Computed values

BiMo2O7 (space group P21) was studied in r2SCAN+rVV10, where its formation energy equals -1.93 eV atom⁻¹.
Within r²SCAN, disilicon dinitride oxide (space group Cmc2_1) is found to have a formation energy of -1.83 eV atom⁻¹. Experiment gives it a formation enthalpy of -925 kJ/mol (sinoite, 298.15 K).
Within r²SCAN, ScFeRh2 (space group Fm-3m) is found to have a formation energy of -0.61 eV atom⁻¹.
Y2ZrGeSe6 (space group Pnnm) was studied in r2SCAN+rVV10, where its formation energy equals -1.55 eV atom⁻¹.
Within r²SCAN, Bi2O3(SeO4) (space group P2_1) is found to have a formation energy of -0.79 eV atom⁻¹.
In2TeSe5 (space group P1) was studied in r2SCAN+rVV10, where its formation energy equals -0.37 eV atom⁻¹.
Within PBE0, Ba2Tc3O8 (space group Cmmm) is found to have a formation energy of -2.08 eV atom⁻¹.
Within r2SCAN+U, Li2WTcO6 (space group R3) is found to have a formation energy of -2.15 eV atom⁻¹.
CoHfSnO6 (space group P-31c) was studied in r2SCAN+U+rVV10, where its formation energy equals -2.15 eV atom⁻¹.
Within r²SCAN, Mo3Mn2C (space group P2_1) is found to have a formation energy of 0.14 eV atom⁻¹.
Within r2SCAN+U, AgCuFeCrO4 (space group R3m) is found to have a formation energy of -1.46 eV atom⁻¹.
Within r2SCAN+rVV10, FeScSe3 (space group P-6m2) is found to have a formation energy of -0.97 eV atom⁻¹.